Calculated properties

HSE06 run on alpha-quartz silicon dioxide, Al–B defect pair (Al_Si–B_Si), charge -1, spin 1/2, about C1 symmetry, nucleus: Al with 4 O at 1.70 to 1.84 Å, part of the defect, 1.84 Å from the atom with the most spin (remark: HSE06, which gave the structure, may spread the hole too far) finished: quadrupole coupling constant C_Q(²⁷Al) = 9.24 MHz, η_Q = 0.32, local spin population from Voronoi analysis = -0.003 electrons, l = 0 projected spin population in the atom's PAW sphere = -0.003 electrons, integrated p spin density inside the atomic PAW sphere = -0.005 electrons, integrated d spin density inside the atomic PAW sphere = 0.001 electrons
HSE06 run on monoclinic zirconium oxide, Al at the Zr position (Al_Zr), charge +1, spin 1, about C1 symmetry, nucleus: Al with 6 O at 1.85 to 2.10 Å, part of the defect, 2.1 Å from the atom with the most spin (remark: a lower, rearranged state exists) finished: quadrupole coupling constant C_Q(²⁷Al) = 6.34 MHz, η_Q = 0.40, local spin population from Voronoi analysis = -0.010 electrons, l = 0 projected spin population in the atom's PAW sphere = -0.002 electrons, integrated p spin density inside the atomic PAW sphere = -0.004 electrons, integrated d spin density inside the atomic PAW sphere = -0.002 electrons
r2SCAN on HSE06 geometries run on aluminum nitride, C at the Al position (C_Al), charge 0, spin 1/2, about Cs symmetry, nucleus: Al with 4 N at 1.87 to 2.00 Å, 3.08 Å from the atom with the most spin, mean of 2 alike (remark: the sign means little, as η is near 1) finished: quadrupole coupling constant C_Q(²⁷Al) = 5.15 MHz
PBEsol on HSE06 geometries run on sapphire (aluminium oxide), N at the O position (N_O), charge +2, spin 1/2, about C1 symmetry, nucleus: Al with 5 O at 1.85 to 1.99 Å and 1 N at 1.96 Å, 1.96 Å from the atom with the most spin finished: quadrupole coupling constant C_Q(²⁷Al) = 4.38 MHz, local spin population from Voronoi analysis = -0.003 electrons
r2SCAN on HSE06 geometries run on silicon, Al–Ga defect pair (Al_Si–Ga_Si), charge -1, spin 1/2, about C3v symmetry, nucleus: Al with 3 Si at 2.41 Å and 1 Ga at 2.60 Å, part of the defect, 2.6 Å from the atom with the most spin finished: quadrupole coupling constant C_Q(²⁷Al) = 11.1 MHz, local spin population from Voronoi analysis = 0.239 electrons
PBEsol on HSE06 geometries run on HfSiO4 in I41/amd, Al on Si's site, charge 0, spin 1/2, about Cs symmetry, nucleus: Al with 4 O at 1.70 to 1.82 Å, part of the defect, 1.82 Å from the atom with the most spin (remark: a lower, rearranged state exists; the sign means little, as η is near 1) finished: quadrupole coupling constant C_Q(²⁷Al) = 11.3 MHz
r2SCAN on HSE06 geometries run on diamond (carbon), substitutional Al atom (Al_C), charge 0, spin 1/2, about C3v symmetry, nucleus: Al with 4 C at 1.77 to 1.84 Å, part of the defect, 1.84 Å from the atom with the most spin finished: quadrupole coupling constant C_Q(²⁷Al) = 18.4 MHz, local spin population from Voronoi analysis = 0.051 electrons